Calculated properties

amorphous InGaZnO4 (cooled at 270 K/ps), O atom (bonded to 1 In and 2 Ga; 3.30 Å from the defect) at an O vacancy holding two H (charge 0; as two H on metals; the missing O was bonded to 2 In and 2 Ga; nearest metals Ga at 1.8 Å, In at 2.1 Å, Ga at 2.4 Å, In at 2.5 Å and In at 3.6 Å) by r²SCAN (remark: not checked against measurements; a learned potential made the glass; with the core hole its sign may differ) -> O 1s XPS binding energy shift (initial-state approximation) referenced to the mean of all O sites in the defect-free film 0.15 eV, defect-induced initial-state shift in the O 1s binding energy of the same atom 0.03 eV
Zn/Ta co-substituted wurtzite AlN with cation-site fractions of 16.7% Zn and 8.33% Ta, fully relaxed, single Al₃₆Zn₈Ta₄N₄₈ SQS by r²SCAN -> κ⊥ (static, perpendicular to c, fixed strain) 8.99, c-axis static dielectric constant, strain-clamped 10.76
SiI3 adsorbed on Si-terminated tetragonal WSi2(112) by rev-vdW-DF2 -> net adsorbate charge (Bader partitioning of the electron density) -0.26 e, ΔΦ (after minus before adsorption) at one adsorbate per 1.24 nm² 0.25 eV, highest adsorbate normal-mode frequency (harmonic approximation) 372 cm^-1
dissociative electron attachment to gas-phase CH₂FCHF₂ yielding H⁻ and CHF₂CHF, parent molecule: 1,1,2-trifluoroethane by PBE0-D3(BJ)//ωB97X-D3(BJ) (remark: not checked against measurements) -> 0 K thermochemical threshold energy 3.52 eV
the gas-phase ion-pair formation e⁻ + ZrCl4(thf) → ZrCl3(thf)⁺ + Cl⁻ + e⁻, thf: tetrahydrofuran by PBE0-D3(BJ)//ωB97X-D3(BJ) (remark: not checked against measurements) -> 0 K thermochemical threshold energy 6.90 eV
amorphous HfO2 with 6.7 OH per nm², reaction O-H* + Hf(NEtMe)4 → O-Hf(NEtMe)3* + HNEtMe (Hf(NEtMe)4 = tetrakis(ethylmethylamido)hafnium) at a full inhibitor layer of butanethiol (bound by BuSH + OH* → C4H9S* + H2O; 3.3 per nm²), less one molecule per cell,, 1.19 nm² cell, gas at 10 Pa by transition-state theory on optB88-vdW//r2SCAN+rVV10 (remark: not checked against measurements; one patch of a glass that a learned potential made; with estimated vibrations) -> Arrhenius activation energy Ea with the adsorbed state as initial state, T = 250 °C 0.17 eV, decadic logarithm of the rate coefficient in s⁻¹ for reaction out of the adsorbed state at 250 °C 9.3, log10 of the back-reaction rate constant in s⁻¹ at 250 °C 6.6, Arrhenius desorption energy E_des of the gaseous product, T = 250 °C 0.24 eV, log10 of the rate coefficient for desorption of the gaseous product in s⁻¹ at 250 °C 12.6, log10 of the reactive sticking probability at 250 °C 0.0
alpha-GeTe (R3m), Zr on Ge's site by HSE (remark: a further charge may be stable; this method missed its lab check) -> max. stable charge state q 2 e, lower end of the stable charge-state range 0.00 e
polar orthorhombic (Pca21) HfO2 with Si on 6.25% of the cation sites, (111) film at +1% biaxial strain, one quasi-random Hf30Si2O64 cell, single domain, axis 1 the long one and 3 along the polarization as counted from fluorite by r²SCAN (remark: not checked against measurements) -> piezoelectric stress constant e33 -2.69 C m⁻², piezoelectric stress constant e31 -4.01 C m⁻², piezoelectric stress constant e32 -2.05 C m⁻², piezoelectric stress constant e15 -0.89 C m⁻², piezoelectric stress constant e24 0.59 C m⁻²